Calculated properties

Q: What does GGA-PBE give for Ba1 Sc1 Si1 (P4/nmm)?
A: The ΔHf is -0.49 eV atom⁻¹.

Q: What does r2SCAN+rVV10 give for the (100) surface of TaOBr2 (C2/m)?
A: The semilocal ionisation potential IP = E_vac − EV is 5.59 eV and the electron affinity at the semilocal level is 4.44 eV.

Task: estimate the VASP (PBE) result for the NV⁻ center in 3C-SiC with Ge at a back site under (−2, +2, 0)% strain.
Answer: zero-field splitting parameter D 1657 MHz and transverse ZFS E 137 MHz

Task: estimate the r²SCAN result for In1 Pt2 Zr2 (P4/mbm).
Answer: crystal density 11.70 g/cm^3, signed distance to the hull of all other phases (positive above) 14 meV per atom, cohesion energy 6.08 eV atom⁻¹ and density of states at the Fermi energy 0.44 per eV per atom

Task: estimate the HSE result for InZr2SbO8 (C2/m).
Answer: calculated smallest direct band-gap energy Eg,dir 4.00 eV

Task: estimate the r²SCAN result for the (210) surface plane of Ge1 Pt1 Rh1 (Pnma).
Answer: E_surf 1.82 J/m2

Q: What does r²SCAN give for Ir2 Ni3 Os1 Pt2 (P4/mmm) (remark: the magnetic order is undecided)?
A: The largest atomic magnetic moment is 0.98 μ_B, the μ_0M_s is 0.37 T, the modulus of the electron spin polarization P(EF) is 41 % and the energy by which FM order is favored over the best competing order is 4 meV per magnetic atom.

Q: What does r²SCAN give for the (010) surface plane of Ga3 Hf2 (Fdd2)?
A: The E_surf is 1.95 J/m2.

Task: estimate the r2SCAN+rVV10 result for ScTi3Sb (P4/nmm).
Answer: volume per atom 19.4 Å3/atom

Task: estimate the r2SCAN+rVV10 result for the (211) surface of ThPtInGe2 (I4mm).
Answer: E_surf 0.86 J/m2

Task: estimate the a learned potential, on slabs that it relaxed and DFT didn't result for Cd2 Eu1 Sb2 (P3̄m1) (face: (0 0 1)).
Answer: Wulff-averaged surface energy from slabs optimized by a machine learning interatomic potential without DFT relaxation 0.47 J/m2, area fraction of the dominant facet family in the Wulff shape (MLIP-relaxed slabs, no DFT relaxation) 85 %, flatness of the equilibrium crystal shape from slabs relaxed with a machine-learning potential rather than DFT 1.04, Wulff shape elongation (MLIP-relaxed slabs, no DFT relaxation) 1, sphericity of the equilibrium crystal shape from slabs relaxed with a machine-learning potential rather than DFT 0.84 and area fraction of {001} facets in the Wulff shape (MLIP-relaxed slabs, no DFT relaxation) 15 %

Task: estimate the DFT code (r2SCAN) result for Si with 28% Ge, doped with 10^20 cm⁻³ Ga, grown at 800 °C (remark: an upper limit).
Answer: log10 of the compensating charge density in e/cm³ 12